r2SCAN+rVV10 predicts that the reconstructed fluorinated monoclinic HfO₂(1̄11) surface bearing F, after adsorption of 6.1 HF/nm² (periodic surface cell, 1.31 nm² in area) (remark: a rebuilt layer, which a real surface needn't reach) has a highest occupied level of the slab's upper half (relative to vacuum) of -8.58 eV and a lowest unoccupied level of the slab's upper half (relative to vacuum) of -3.29 eV.
HISS predicts that vanadium on the Si site next to a C vacancy in 4H-SiC (C_h plus Si_h, net spin 0 μB at charge -1, 1 μB at charge -2, metastable at charge -2) (remark: such values missed their lab check) has a relaxation energy (charge -1, from the geometry of charge -2) of 0.38 eV, a Huang Rhys factor (charge -1, from the geometry of charge -2) of 6.4, an effective phonon energy (charge -1, along the -1/-2 configuration coordinate) of 51 meV, a relaxation energy (charge -2, from the geometry of charge -1) of 0.39 eV, a Huang Rhys factor (charge -2, from the geometry of charge -1) of 6.3 and an effective phonon energy (charge -2, along the -1/-2 configuration coordinate) of 54 meV.
HSE06-D3(BJ)//r2SCAN+rVV10 gives the etch step (*N)Si(OH)3 + H2O(g) → *NH + Si(OH)4(g) (H2O breaking the last Si-N back bond, with a neighbouring group of the surface as the proton's relay; once the site has reacted with 2 H2O) on amorphous Si3N4 with 4.3 NH2 and 4.3 NH per nm² (at the Si that starts bonded to O at 1.63, O at 1.64, O at 1.64 and N at 1.71 Å, whose 1.71 Å bond breaks, 1.16 nm² cell) (remark: not checked against measurements; its edge-sharing tetrahedra may be unusually reactive; one patch of a glass that a learned potential made; one site of one small amorphous model; the surface is metastable, as it has a lower form) a reaction energy (from the separated reactants to the separated products) of 0.91 eV and a reaction energy (from the separated reactants to the adsorbed products, before desorption) of -0.30 eV.
HISS + transition-state theory with a kT/h prefactor predicts that an O vacancy near the interface of orthorhombic HfO₂(100) on amorphous SiO₂ (1.9 Å into the amorphous SiO2 from interface 1, total charge 0, reaction: Si-Si + H2 → Si-H + H-Si) (remark: one path at one site in one model; may include a change elsewhere in the stack; not checked against measurements) has a log10 of the zero-point-corrected forward rate per second (at 125 °C) of -19.6 and a log10 of the zero-point-corrected forward rate per second (at 400 °C) of -6.1.
PBEsol ΔSCF on r2SCAN+rVV10 geometries predicts that an F atom (in F5W; bonded to W; F-W 1.90 Å; one of 4 alike) of the adsorbed product of the step WF6 → WF5* + F* on bare InAs(110) (coverage 0.64 per nm²) (remark: not checked against measurements; the product may have lower forms; less sure, as electrons probably drifted into a level that the hole pulls down) has a core-level F 1s binding-energy shift (relative to F bonded to W in gaseous WF6) of -3.45 eV.
rev-vdW-DF2 gives the surface reaction SiH₃N(CH₃)₂(a) → N(CH₃)₂(a) + SiH₃(a) on Si-terminated Mo₃Si(110) with I preadsorbed at 5.9 atoms nm⁻² (slab area 1.35 × 10⁻¹⁴ cm² per cell) (remark: this method missed its lab check on clean surfaces' barriers; the layer rearranges into a higher form than its reference, and a lower one may exist; it binds differently on the clean surface) an energy of the transition state less that on the clean surface, both relative to the gas of 2.57 eV.
r2SCAN ΔSCF on r2SCAN+rVV10 geometries gives a Mg atom (bonded to 4 C, and to 2 N of the surface) of intact adsorbed MgCp2 on bare, unpassivated (101̄0) GaN (surface coverage 1.01 nm⁻²) (remark: not checked against measurements; partly dissociated, with a bond stretched by over 18%) a core-level Mg 2p3/2 binding-energy shift (relative to Mg bonded to 10 C in gaseous MgCp2) of -0.79 eV, an initial-state part of the Mg 2p3/2 shift (relative to Mg bonded to 10 C in gaseous MgCp2) of 0.76 eV and a final-state (screening) part of the Mg 2p3/2 shift (relative to Mg bonded to 10 C in gaseous MgCp2) of -1.55 eV.
HSE06 ΔSCF on r2SCAN+rVV10 geometries gives a surface S atom (bonded to Zn, and to Si of the adsorbate; accepting 2 H bonds from S; 0.2 Å below the adsorbate-free surface's top heavy atom) beside the adsorbed product of the step S-H* + Si2Cl6 → S-Si(SiCl3)Cl2* + HCl (SiCl3 = trichlorosilyl) on zinc-blende ZnS(110) at one H₂S per top Zn, of which 1/3 have split into SH and H (surface coverage 0.82 nm⁻²) (remark: its lab check passed, but had no case like this; the surface is metastable, as it has a lower form; the product may have lower forms) a core-level S 2p3/2 binding energy (from the vacuum level of the adsorbate-free surface, calibrated to one measured line) of 166.54 eV and a core-level S 2p3/2 binding-energy shift (relative to the substrate's own line) of 0.18 eV.
binary-encounter-Bethe (BEB) theory on G0W0 levels//ωB97X-D3(BJ) gives gaseous FeCpMe(CO)2 (name: dicarbonyl(cyclopentadienyl)(methyl)iron) (remark: not checked against measurements) a peak total electron-impact ionization cross section of 24.8 Å² and an electron energy at the peak of the ionization cross section of 85 eV.
r2SCAN+rVV10 gives the reaction Sc* + 3 F* + SiBr4(g) → Sc vacancy + ScF2Br(g) + SiFBr3(g) at a top Sc atom (originally bonded to 6 F) on sixfold-coordinated site on ScF₃(100) (periodic surface cell, 1.62 nm² in area) (remark: this method missed its lab check on which materials etch; includes a rearrangement of the surface; the vacancy's form may be peculiar to r2SCAN+rVV10) an overall reaction energy per atom removed of 4.08 eV.
r2SCAN+rVV10 predicts that a single Zr adatom at an A step (with a square microfacet) of Hf(0001) (remark: this method missed its lab check on metal adatoms; the program warned about an electronic state; the slab's magnetism may be an artefact) has an adsorption energy at the step's foot, from the free atom (negative if bound) of -5.747 eV.
B3LYP-D4/C-PCM with no outer waters gives the aqueous [Pb(C₂HO₄)(H₂O)₂]⁺ ion (distorted seesaw, singlet, ligand bound by 2 carboxyl O, protonated at carboxyl O; ligand, in any protonation state: oxalate) a O-H bond length of the most positive H of 0.983 Å, a zero-point energy of 223.4 kJ/mol and a coordination number of Pb of 4.
r2SCAN gives substitutional Pt next to substitutional S in diamond cubic Si (total magnetization (μB): 1 for q = +1, 2 for q = 0) (remark: the spin is unsure; such energies were too low in their lab check) a vertical emission energy if radiative (electron capture at charge +1) of 0.19 eV and a vertical photoionization energy (hole release from charge +1) of 0.58 eV.
ωB97X-D3(BJ) predicts that the gas-phase ligand exchange WH3Cl3 + BH3 → WH4Cl2 + BH2Cl has a W-Cl distance (reacting bond in the first reactant) of 2.26 Å, a W-Cl Mayer bond order (reacting bond in the first reactant) of 1.15, a Hirshfeld charge on the W in the first reactant of 0.44 e, a B-H distance (reacting bond in the second reactant) of 1.20 Å, a B-H Mayer bond order (reacting bond in the second reactant) of 0.98 and a Hirshfeld charge on the B in the second reactant of 0.18 e.
r2SCAN+rVV10 gives the band of the Si-O stretch of O bonded to Hf and Si (mixed with the Hf-O stretch of O bonded to Hf and Si; the higher in wavenumber of 2 such; one mode per cell) at the reacting site after the step Hf-O-H* + SiMe3(NMe2) → Hf-O-SiMe3* + HNMe2 (earlier: HfCl4 binds at O-H and loses Cl as HCl, then H2O replaces the grafted group's Cl with OH, releasing HCl (three times)) on α-cristobalite SiO₂(101) surface with 4.9 single silanol groups per nm² (computational cell 1.6 nm² in area) (remark: the product may have lower forms) a mean length of the stretching bonds of 1.610 Å, a Cartesian force constant between the bond's two atoms (along the bond) of 26.3 eV/Å² and a share of the named motion in the band of 56 %.
r2SCAN predicts that Zn on the Sn site in cassiterite (SnO₂) (total magnetization (μB): 2 for q = 0, 1 for q = -1) (remark: the same atoms are lower as another defect; this method missed its lab check) has a transition level above valence band (0/-1) of 0.18 eV and a transition level below conduction band (0/-1) of 1.60 eV.